r2SCAN+U+rVV10 shifted to the HSE06 gap run on CoPt(NH3)4(C2O4)2·4H2O in I222, orthorhombic finished: na(589 nm) = 1.55, index of refraction along b at a wavelength of 589 nm = 1.60, index of refraction for c-polarized light (589 nm) = 1.74
r2SCAN+rVV10 shifted to the HSE06 gap run on CaCd3Cl8 (calcium cadmium chloride) in R-3m, rhombohedral finished: ordinary refractive index at 589 nm = 1.84, index of refraction for c-polarized light (589 nm) = 1.80
r2SCAN shifted to the HSE06 gap run on LaAg2O4 (lanthanum silver oxide) in C2/c, monoclinic finished: n(589 nm) at 20° from the a axis = 2.08, refractive index at 589 nm at 23° to the c axis = 2.36, index of refraction along b at a wavelength of 589 nm = 2.80
r2SCAN shifted to the HSE06 gap + spin-orbit coupling run on Ba2ThCd2Sb4 in C2/m finished: refractive index at 589 nm at 34° to the c axis = 3.84, n(589 nm) at 54° from the a axis = 4.22, index of refraction along b at a wavelength of 589 nm = 4.70
r2SCAN+rVV10 shifted to the HSE06 gap run on C12H16N2O5 in P-1 finished: n(589 nm) at 53° from the b axis = 1.49, n(589 nm) at 35° from the a axis = 1.76, n(589 nm) at 42° from the b axis = 1.79
r2SCAN shifted to the HSE06 gap run on Rb3NbF7 (rubidium niobium fluoride) in Cm, monoclinic finished: n(589 nm) at 5° from the a axis = 1.46, index of refraction along b at a wavelength of 589 nm = 1.47, RI at 589 nm (close to the ab-plane normal) = 1.47
r2SCAN shifted to the HSE06 gap run on Na2Cd3O4 (sodium cadmium oxide) in C2/m, monoclinic finished: refractive index at 589 nm at 44° to the c axis = 2.19, index of refraction along b at a wavelength of 589 nm = 2.31, n(589 nm) at 12° from the a axis = 2.33
r2SCAN+rVV10 shifted to the HSE06 gap run on La2Se2S in Cmc2_1, orthorhombic finished: na(589 nm) = 2.93, index of refraction along b at a wavelength of 589 nm = 3.00, index of refraction for c-polarized light (589 nm) = 2.90
r2SCAN+U shifted to the HSE06 gap run on LaTi3O7 in P21/m finished: refractive index at 589 nm at 13° to the c axis = 1.48, n(589 nm) at 4° from the b axis = 1.87, n(589 nm) at 20° from the a axis = 2.26
r2SCAN+rVV10 shifted to the HSE06 gap run on K2ZnSiTe4 in I-42m finished: ordinary refractive index at 589 nm = 2.73, index of refraction for c-polarized light (589 nm) = 3.09
r2SCAN shifted to the HSE06 gap run on Li4BiCuO6 in C2 finished: RI at 589 nm (close to the ab-plane normal) = 2.23, n(589 nm) at 8° from the a axis = 2.33, index of refraction along b at a wavelength of 589 nm = 2.34
r2SCAN shifted to the HSE06 gap run on Mg2GaVO6 (magnesium gallium vanadium oxide) in R3, rhombohedral finished: ordinary refractive index at 589 nm = 2.29, index of refraction for c-polarized light (589 nm) = 2.15
r2SCAN shifted to the HSE06 gap run on Ra2OsO5(OH) in Cm finished: n(589 nm) at 16° from the a axis = 2.15, index of refraction along b at a wavelength of 589 nm = 2.26, refractive index at 589 nm at 27° to the c axis = 2.39
r2SCAN+rVV10 shifted to the HSE06 gap run on Li2SmHoTe4 (lithium samarium holmium telluride) in P2/m, monoclinic finished: refractive index at 589 nm normal to the bc plane = 3.04, index of refraction along b at a wavelength of 589 nm = 3.31, index of refraction for c-polarized light (589 nm) = 3.31
r2SCAN+rVV10 shifted to the HSE06 gap run on AgAs15 (silver arsenide) in P-1, triclinic finished: refractive index at 589 nm at 42° to the c axis = 4.07, n(589 nm) at 23° from the a axis = 4.24, n(589 nm) at 23° from the b axis = 4.25
r2SCAN shifted to the HSE06 gap run on Ba2Np2O7 (barium neptunium oxide) in Imma, orthorhombic finished: na(589 nm) = 2.14, index of refraction along b at a wavelength of 589 nm = 2.16, index of refraction for c-polarized light (589 nm) = 2.12
r2SCAN+U shifted to the HSE06 gap run on KNa2FeO3 in Pnma finished: na(589 nm) = 1.77, index of refraction along b at a wavelength of 589 nm = 1.80, index of refraction for c-polarized light (589 nm) = 1.81
r2SCAN+U shifted to the HSE06 gap run on Sr3FeNb2O9 (strontium iron niobium oxide) in P-1, triclinic finished: n(589 nm) at 45° from the a axis = 2.23, n(589 nm) at 58° from the a axis = 2.46, refractive index at 589 nm at 36° to the c axis = 2.86
r2SCAN shifted to the HSE06 gap run on K3NaPu2O9 in P-3m1 finished: ordinary refractive index at 589 nm = 2.33, index of refraction for c-polarized light (589 nm) = 2.35
r2SCAN+rVV10 shifted to the HSE06 gap run on C16H20CaO12P2 in P-1, triclinic finished: n(589 nm) at 51° from the a axis = 1.53, n(589 nm) at 29° from the b axis = 1.81, n(589 nm) at 41° from the a axis = 1.86
r2SCAN+U+rVV10 shifted to the HSE06 gap run on VNICl3 in P-1, triclinic finished: n(589 nm) at 17° from the a axis = 2.13, refractive index at 589 nm at 43° to the c axis = 2.22, n(589 nm) at 11° from the b axis = 2.98
r2SCAN shifted to the HSE06 gap run on CsK2Ho(PO4)2 in P-3m1, trigonal finished: ordinary refractive index at 589 nm = 1.65, index of refraction for c-polarized light (589 nm) = 1.64
r2SCAN shifted to the HSE06 gap run on Y2As4O9 in P-1, triclinic finished: refractive index at 589 nm at 26° to the c axis = 1.95, n(589 nm) at 36° from the a axis = 2.01, n(589 nm) at 15° from the b axis = 2.02
r2SCAN shifted to the HSE06 gap run on ABW-type CsAlSiO4 finished: na(589 nm) = 1.59, index of refraction along b at a wavelength of 589 nm = 1.59, index of refraction for c-polarized light (589 nm) = 1.58 [experimental value: CsAlSiO4 (phase not stated): refractive index 1.574 (at 589 nm, optically isotropic), refractive index 1.574 (at 589 nm)]